DFT results

crystal	space group	theory	lowest optical-branch frequency at the BZ center (negative for an imaginary mode) [cm^-1]
BiSb3Te6	Imm2	PBEsol	17.92